single xenon atom on a suspended graphene membrane with one six-membered ring removed and the 6 pore-rim atoms replaced by oxygen by RPBE-D3(0) on r²SCAN+rVV10 geometries (remark: r2SCAN+rVV10 missed its lab check on the few such cases measured) → physisorption energy E_phys (negative if exothermic) -0.148 eV
surface reaction CH₃C(C)O(ads) + O(ads) → CH₂C(C)O(ads) + OH(ads) on Mo(110) by r²SCAN+rVV10//rev-vdW-DF2 (remark: not checked against measurements) → reaction energy relative to isolated adsorbed species, without coadsorbate interactions 0.85 eV
gaseous CoCl2(NMe3), name: dichloro(trimethylamine)cobalt by ωB97M-V without VV10//ωB97X-D3(BJ) → magnitude of the dipole moment 6.35 D
amorphous InGaZnO4 of low density (4.75 g/cm³), O atom (bonded to 2 In and 1 Ga at 1.89 to 2.09 Å), defect-free, quenched sample 6 by LAK on r²SCAN geometries (remark: such values missed their lab check; a learned potential made the glass) → C_Q(¹⁷O) 3.63 MHz
vinyltrimethylsilane adsorbed on α-cristobalite SiO2(101) with 4.9 single silanols per nm², coverage 0.61 per nm², intact by RPBE-D3//r²SCAN+rVV10 (remark: the same calculation in r2SCAN+rVV10 missed its lab check) → adsorbate binding energy E_b (more negative = stronger binding) -0.61 eV
CaCdGe (space group P-62m), r2SCAN structure by r²SCAN (remark: its Fermi surface is small, so slight doping could change this greatly) → mean Fermi velocity v_F 4.89 ×10⁵ m/s
Ir(CH₂CHCH₂)(CO)₃ adsorbate on Ir(111) by detailed balance with unit sticking on rev-vdW-DF2 (remark: this method missed its lab check on binding energies; a bond is so stretched that an adsorbate may be little more than its pieces; a ligand is bound by another atom than usual; some starts fell apart, so it may be short-lived) → base-10 logarithm of the desorption rate constant in s⁻¹ at 200 °C -20.9, base-10 logarithm of the desorption rate constant in s⁻¹ at 300 °C -13.8, base-10 logarithm of the desorption rate constant in s⁻¹ at 400 °C -8.8
Cu(111) under a methylated silica monolayer that faces it with 4 methyl groups per Si8O12 cell, model low-k dielectric by r²SCAN+rVV10 (remark: an idealized interface) → min. Cu–C distance, d_min 3.27 Å, min. Cu–H distance, d_min 2.56 Å, min. Cu–O distance, d_min 5.15 Å, min. Cu–Si distance, d_min 4.97 Å, work function including the monolayer's own dipole 4.27 eV, Bader charge of the monolayer per cell -0.07 e
GaN, layered hexagonal, buckling suppressed by constraint, Lu dopant on 8.33% of cation sites, epitaxial constraint: wurtzite-phase (0001), biaxial strain -3%, single quasirandom configuration, Ga₄₄Lu₄N₄₈ by DFT-LDA (remark: not checked against measurements) → lattice constant a 3.099 Å, unit-cell edge c 5.831 Å
a-In-Zn-O (cation ratio In:Zn = 1:1), O atom (bonded to 3 In and 1 Zn; 2.53 Å from the defect) at interstitial H (charge -1; as H on metal; nearest metals In at 1.8 Å, Zn at 1.9 Å, In at 2.5 Å, In at 2.8 Å and Zn at 2.8 Å) by HSE06 on r²SCAN geometries (remark: such values missed their lab check; a learned potential made the glass; usually not the lowest form at this charge) → C_Q(¹⁷O) 1.34 MHz
monoclinic (P21/c) Hf0.5Zr0.5O2 with Sb on 18.8% of the cation sites and compensating vacancies on 4.69% of the O sites, stress-free, one quasi-random Hf13Zr13Sb6O61 cell by r²SCAN (remark: not checked against measurements) → energy difference from the polar Pca2_1 phase, E − E(Pca2_1) -10.9 meV per formula unit
corundum (aluminum(III) oxide), missing O atom paired with H at an interstitial site, charge -1, C1 symmetry, local vibrational mode: the 2nd highest of 3, a bend or wag of H across its bonds to Al and Al by RPBE at r²SCAN's lattice → harmonic wavenumber 1264 cm^-1
gaseous [BH2(OMe)]2 by PBE0-D3(BJ) → magnitude of the dipole moment 0.16 D, ε_HOMO -7.53 eV, computed E_gap (HOMO-LUMO) 7.44 eV, zero-point vibrational energy 349.6 kJ mol⁻¹, standard molar entropy at 298 K 347 J/(mol K), harmonic IR peak position of the most intense band 2579 cm^-1
the reaction CH3CH2O* → CH3CHO* + H* on W(110) by rev-vdW-DF2 → TS C···H distance (bond cleavage) 1.55 Å, transition-state imaginary-mode wavenumber with immobile slab atoms, sign dropped 981 cm^-1, net adsorbate charge at the transition state from Bader analysis -0.81 e, ZPVE correction to the forward barrier height -0.19 eV
clean (001) face of TiSi₂ in the C54 structure, C atom (in C3H9Si; bonded to 3 H and Si; one of 2 alike) of reacted SiHMe3 (split into C3H9Si (on Si and Ti) and H (on Si and Ti)), areal coverage of 0.64 per square nanometer by PBEsol ΔSCF on r²SCAN+rVV10 geometries (remark: not checked against measurements; the thin slab distorts; the surface is metastable, as it has a lower form; other products may be lower) → core-level C 1s binding-energy shift (relative to C bonded to 3 H and Si in gaseous SiHMe3, after adding the adsorbate-free surface's work function) -1.70 eV
isolated neutral Cl–Tc atom pair, lowest state identified, atoms colliding head-on, vs. initial relative kinetic energy by scalar-relativistic Hartree-Fock (remark: not checked against measurements) → closest-approach distance at 1000 eV 0.552 Å, closest-approach distance at 3000 eV 0.3772 Å
initially clean wurtzite ZnO(10-10) surface after adsorption of 8.9 HCl molecules per nm², A = 1.34 nm² per surface cell by r²SCAN+rVV10 (remark: a rebuilt layer, which a real surface needn't reach) → average Bader charge on added Cl atoms coordinated to 2 Zn -0.59 e, average Cl-Zn distance for added Cl with 2 bonded Zn neighbors 2.270 Å
an antiparallel bilayer of PtS2 on HfS2 in AbC CbA stacking, sites lettered from the bottom, anions in capitals, strained to a common lattice by HSE06-D3(BJ) on r²SCAN+rVV10 geometries (remark: not checked against measurements) → electrostatic potential offset between vacuum plateaus (top minus bottom) 74.8 mV
interstitial Ca in a-SiCN:H with 39 at.% H, electron chemical potential at midgap by r²SCAN (remark: not checked against measurements; the glass is a bond-switching model; no lower charge was tried) → stable charge state q 0.00 e
orthorhombic HfAl (space group Cmcm), 0.2 at.% Al-rich by RPBE + dilute-defect thermodynamics (remark: the same calculation in r2SCAN missed its lab check on diffusion in compounds; a lower path may exist) → Q_eff ∥ c (300 °C, Al antisite-vacancy pair, formation + migration) 3.50 eV, effective diffusion activation energy parallel to c at 300 °C, divacancy mechanism, including formation and migration terms 4.98 eV
reaction Ni(NO)* → Ni* + NO* on Ni-terminated δ-Ni2Si(100) (axes b < a < c) by optB88-vdW//rev-vdW-DF2 (remark: this method puts whole depositions too far uphill) → reaction energy relative to isolated adsorbed species, without coadsorbate interactions 0.09 eV
cyclo[CH(SiCl₂)CHCHCHCH]* → cyclo[CH(SiCl)CHCHCHCH]* + Cl* on Co/Si-terminated CoSi₂(110) by RPBE//rev-vdW-DF2 → E_a from the adsorbed reactant 0.26 eV
gas-phase dissociation Ga(allyl)3 → Ga(allyl)2 + allyl by PBE0-D3(BJ)//ωB97X-D3(BJ) (remark: not checked against measurements) → bond dissociation energy at 0 K 2.29 eV
gas-phase dissociative electron attachment e⁻ + SiMeCl3 → SiCl3 + CH3⁻ by CCSD(T)//ωB97X-D3(BJ) (remark: not checked against measurements) → thermodynamic threshold energy at 0 K 3.97 eV
C in place of one Si atom 4.5 Å below the Si-terminated IrSi(011) surface, axes b < a < c by RPBE on rescaled rev-vdW-DF2 geometries (remark: the same calculation in rev-vdW-DF2 missed its lab check on pure metals) → C-on-Si formation energy E_form (chemical potentials: gas-phase CH₄ − 2 H₂ for C, elemental solid for Si) 5.35 eV
gaseous IrF3(OH)⁻, triplet, anion of: trifluoro(hydroxo)iridium by ωB97X-D3(BJ) → ZPVE 0.529 eV, lowest harmonic vibrational frequency 135 cm^-1, highest ν_harm 3812 cm^-1
SiO₂/Si(001), Si dangling bond (backed by three Si, a model of the Pb1 centre) with added OH (charge 0; 0.5 Å into the amorphous SiO2 from the interface; nearest its centre are O at 0.5 Å, H at 1.0 Å and Si at 1.3 Å) in a stack by PBEsol on HSE06 geometries (remark: atoms' shifts narrowly missed their lab check; one small model of the interface) → Si 2p ΔBE due to the defect (initial state, single atom, r = 1.3 Å from the defect centre) 0.48 eV, O 1s ΔBE due to the defect (initial state, single atom, r = 2.7 Å from the defect centre) 0.38 eV, Si 2p ΔBE due to the defect (initial state, single atom, r = 3.0 Å from the defect centre) -0.02 eV, Si 2p ΔBE due to the defect (initial state, single atom, r = 3.1 Å from the defect centre) -0.13 eV, Si 2p ΔBE due to the defect (initial state, single atom, r = 3.2 Å from the defect centre) -0.10 eV, defect-induced ΔE_B(O 1s) (initial state, averaged over 2 atoms 3.2 Å from the defect center) 0.09 eV
Ru(0001), with a quarter layer of O in hcp hollows (2×2), C atom (in C2H5; bonded to 3 H and C) of the adsorbed product of the step ZnEt2 → ZnEt* + Et*, coverage 0.99 per nm² by r²SCAN ΔSCF on r²SCAN+rVV10 geometries (remark: not checked against measurements; the product may have lower forms) → C 1s XPS chemical shift from C bound to 3 H and one C in gas-phase Zn(C2H5)2, with the work function of the surface before adsorption added -0.81 eV, initial-state part of the C 1s shift (relative to C bonded to 3 H and C in gaseous ZnEt2, after adding the adsorbate-free surface's work function) 1.89 eV, final-state (screening) part of the C 1s shift (relative to C bonded to 3 H and C in gaseous ZnEt2, after adding the adsorbate-free surface's work function) -2.70 eV
anatase-type TiO₂ with a clean exposed (101) plane, ordered monolayer of the phosphonic acid C11H25O3P (R-PO(OH)2 → RPO3H* + H*, R = undecyl, H* on a surface anion), surface density 3.45 molecules per nm², 2 in each cell by optB88-vdW on rev-vdW-DF2 geometries (remark: not checked against measurements) → SAM formation energy per molecule vs the unfunctionalized surface and gas-phase precursor (negative if exothermic) -3.49 eV
additional H atom in a-TiSi, one cell, deepest site, neighbors: Ti (1.84 Å), Ti (1.90 Å), Ti (1.94 Å), Ti (1.96 Å), ZPE excluded by r²SCAN (remark: not checked against measurements; a learned potential made the glass) → lowest site solution energy per atom referenced to gaseous H₂ -0.53 eV
3C-SiC (space group F-43m), Gd on C's site, charge +3, Gd relaxed off the site, no free-carrier scattering, 1e20 defects/cm³ by r²SCAN + T-matrix and Boltzmann transport (remark: this method missed its lab check on dopants that give free carriers; the defect's scattering is probably a little low; may not be converged in the phonon mesh) → relative decrease in lattice thermal conductivity κ_L at 300 K 76 %, Δ(1/κ) at 300 K 6.1 m K/kW
gas-phase abstraction from TiCl₃ by atomic hydrogen to form TiCl₂ and HCl by ωB97X-D3(BJ) → d(H–Cl) of the new bond in the second product 1.28 Å, Mayer bond index for the H-Cl bond formed in the second product 0.99